DFT (PBEsol) run on C2 Nb2 Ti1(110) slab (space group C2/c), 8.9 Å thick finished: work function φ = 3.64 eV
r2SCAN-L run on Ir1 Mg3 Y3 Zn2 (space group P31m), neutral interstitial C (C_i), 27 atoms per supercell, pure elements as reference (remark: doubtful: it includes the strain energy of another functional's geometry) finished: ΔE_f = 0.11 eV
DFT (r2SCAN) run on CrRh3 (space group Pm-3m), (111) surface, 6.5 Å film finished: density of states N(E) averaged over approximately E_F ± 0.2 eV = 1.206 states/eV per atom, spin polarization around the Fermi energy = 20.29 %, maximum spin magnetic moment on a single atom = 3.342 μ_B
AM05 run on TiNbCo4Al2 (space group P4/mmm) finished: density of states N(E) averaged over approximately E_F ± 0.4 eV = 0.708 states/eV per atom, spin polarization around the Fermi energy = 18.24 %, maximum spin magnetic moment on a single atom = 0.715 μ_B
hybrid DFT (HSE06) run on beta-cristobalite silicon(IV) oxide (space group I-42d) finished: unit cell dimension a = 5.017 Å, unit-cell edge length c = 7.327 Å; vs experimental value: a = 5.07, c = 7.17 Å (β-cristobalite)
r2SCAN+rVV10 run on Ni1 Se6 V2 (space group C2/m), two-dimensional (2D) nanosheet, 2-layer-thick film finished: work function φ = 5.34 eV
HSEsol run on Ag1 Ca6 Ga5(010) slab (space group Cmmm), 7.7 Å thick finished: work function φ = 3.51 eV
optB88-vdW run on Ru3 V2 (space group I4/mmm), neutral vanadium vacancy (Vac_V), supercell size: 25 atoms finished: density of states N(E) averaged over approximately E_F ± 0.4 eV = 0.859 states/eV per atom
HSEsol+SOC run on C4 Mo1 Ti4(001) slab (space group I4/m), 6.5 Å thick finished: work function φ = 4.17 eV
DFT (PBEsol) run on KHSeO3 (space group P-1), (110) surface, 10.0 Å film finished: surface energy γ = 0.21 J/m2
DFT (PBEsol) run on Ru1 Ta3 (space group Pm-3n), Mn substitutional on Ru (Mn_Ru), 1/8 substitution finished: substitution energy E_sub = 0.88 eV
DFT (r2SCAN) run on AgAl8 (space group I4/mmm), (001) surface, 8.0 Å film finished: theoretical energy band gap = 0.00 eV
DFT (PBEsol) run on Mn1 Pt5(100) slab (space group Cmmm), 7.7 Å thick finished: surface energy γ = 2.33 J/m2
rev-vdW-DF2 run on zirconium trialuminide (space group C2/m), Hf substitutional on Zr (Hf_Zr), 1/8 substitution (remark: doubtful: it includes the strain energy of another functional's geometry) finished: substitution energy E_sub = 0.26 eV
DFT (r2SCAN) run on Li2 Se2 Sr1 (space group P-3m1) finished: E_form = -1.81 eV/atom
rev-vdW-DF2 run on lanthanum polonide (space group Fm-3m) finished: density of states N(E) averaged over approximately E_F ± 0.4 eV = 0.655 states/eV per atom